B2GP-PLYP-D3(BJ)//ωB97X-D3(BJ) predicts that the gas-phase dissociation FeCpCl(CO) → FeCpCl + CO (remark: not checked against measurements; a ground state's spin is unsure) has a bond dissociation energy at 0 K of 0.32 eV. CCSD(T)//ωB97X-D3(BJ) predicts that I atom loss from gaseous CClBrI to form CClBr (remark: not checked against measurements) has a bond dissociation energy at 0 K of 1.58 eV.